{"formula": "ScInGa4Al6N12", "sg": "P1, #1", "xc": "LDA", "remark": "doubtful", "m_h* (harmonic average over directions) [m₀]": 0.689}
{"formula": "ordered In0.8Al0.2P0.4As0.6", "sg": "Cm, #8", "xc": "r2SCAN", "m_h* (harmonic average over directions) [m₀]": 0.148}
{"formula": "ordered CaBr1.5Cl0.5", "sg": "Pm, #6", "xc": "PBEsol", "remark": "doubtful", "m_h* (harmonic average over directions) [m₀]": 1.372}
{"formula": "Bi2Sb2S3Se3", "sg": "Cm", "xc": "PBE+D3(BJ)", "m_h* (harmonic average over directions) [m₀]": 0.541}
{"formula": "ordered Mg0.125Cd0.125Zn0.75O", "sg": "Cm, #8", "xc": "PBE+D3", "m_h* (harmonic average over directions) [m₀]": 0.491}
{"formula": "SnSSe", "sg": "P3m1", "case": "sheet, 1 layer", "xc": "LDA", "m_h* (harmonic average over directions) [m₀]": 0.332}
{"formula": "ordered HgAl1.5In0.5Se4", "sg": "C2, #5", "xc": "PBE+D3", "m_h* (harmonic average over directions) [m₀]": 0.317}
{"formula": "Pb2ZrTiO6", "sg": "Amm2", "xc": "LDA", "m_h* (harmonic average over directions) [m₀]": 0.551}
{"formula": "In2Te5", "sg": "I4/m, #87", "xc": "r2SCAN", "m_h* (harmonic average over directions) [m₀]": 0.328}
{"formula": "SnGeSi2O8", "sg": "C2", "xc": "LDA", "m_h* (harmonic average over directions) [m₀]": 2.580, "energy of mixing ΔE_mix (reference states: SnSiO4 and GeSiO4, both in space group C2221) [meV/atom]": 0.756}
{"formula": "CdTeMoO6", "sg": "P-421m, #113", "case": "2D sheet, 2L", "xc": "PBE+D3(BJ)", "remark": "doubtful", "m_h* (harmonic average over directions) [m₀]": 2.112}
{"formula": "MgCl2", "sg": "Pmma, #51", "xc": "rev-vdW-DF2", "remark": "doubtful", "m_h* (harmonic average over directions) [m₀]": 1.307}
{"formula": "ordered Sc0.5In0.5N", "sg": "Cm, #8", "xc": "optB86b-vdW", "m_h* (harmonic average over directions) [m₀]": 0.721}
{"formula": "ordered HfS0.5Se1.5", "sg": "Pm, #6", "xc": "LDA", "m_h* (harmonic average over directions) [m₀]": 0.254}
{"formula": "ZrNBr", "sg": "Pmmn, #59", "case": "2D sheet, 1L nanosheet", "xc": "PBE+D3(BJ)", "m_h* (harmonic average over directions) [m₀]": 0.496}
{"formula": "In2AlAs3", "sg": "Pm, #6", "xc": "revPBE+D3(BJ)", "m_h* (harmonic average over directions) [m₀]": 0.068}
{"formula": "Ga3Se2S", "sg": "Cm, #8", "xc": "LDA", "m_h* (harmonic average over directions) [m₀]": 0.213}
{"formula": "InScAl2O6", "sg": "Cm, #8", "xc": "LDA", "m_h* (harmonic average over directions) [m₀]": 2.086}
{"formula": "CdCl2", "sg": "R-3m", "case": "sheet, 3 layers", "xc": "rVV10", "remark": "doubtful", "m_h* (harmonic average over directions) [m₀]": 4.545}
{"formula": "HfTiSn2O8", "sg": "Imm2", "xc": "PBE", "m_h* (harmonic average over directions) [m₀]": 1.842, "energy of mixing ΔE_mix (reference states: HfTi3O8 and HfSn3O8, both in space group Immm) [meV/atom]": 26.06}
{"formula": "ordered Al0.5InGa0.5O3", "sg": "R3, #146", "xc": "r2SCAN", "remark": "doubtful", "m_h* (harmonic average over directions) [m₀]": 1.892}
{"formula": "1T-HfS2", "xc": "LDA", "m_h* (harmonic average over directions) [m₀]": 0.591}
{"formula": "ordered In0.5Al0.5Sb0.25P0.25As0.5", "sg": "Pm, #6", "xc": "LAK", "m_h* (harmonic average over directions) [m₀]": 0.360}
{"formula": "LaLu5Sc2O12", "sg": "Cm", "xc": "PBEsol", "remark": "doubtful", "m_h* (harmonic average over directions) [m₀]": 2.313}
{"formula": "In3Ga3As2P4", "sg": "Cm", "xc": "PBE+D3(BJ)", "m_h* (harmonic average over directions) [m₀]": 0.107}
{"formula": "ordered W0.5Mo0.5S1.5Se0.5", "sg": "Pm, #6", "xc": "LDA", "m_h* (harmonic average over directions) [m₀]": 0.702}
{"formula": "Hf3ZrS8", "sg": "P-3m1", "xc": "LDA", "m_h* (harmonic average over directions) [m₀]": 0.722}
{"formula": "ordered Sc0.6Al0.4N", "sg": "I4/mmm, #139", "xc": "PBE", "m_h* (harmonic average over directions) [m₀]": 0.327}
{"formula": "Rb2KB2Ta3O12", "sg": "Amm2, #38", "xc": "PBEsol", "remark": "doubtful", "m_h* (harmonic average over directions) [m₀]": 3.087}
{"formula": "MnBi2Se2Te2", "sg": "R-3m", "xc": "PBE+D3(BJ)", "m_h* (harmonic average over directions) [m₀]": 0.220, "maximum local spin moment [μB]": 4.150}
{"formula": "Sn2PtSSe5", "sg": "Cm, #8", "case": "2D sheet, 1L nanosheet", "xc": "PBE", "m_h* (harmonic average over directions) [m₀]": 0.620}
{"formula": "ordered Sn0.5Ge0.5S0.5Se0.5", "sg": "Pm, #6", "case": "2D sheet, 2L", "xc": "rVV10", "remark": "doubtful", "m_h* (harmonic average over directions) [m₀]": 0.434}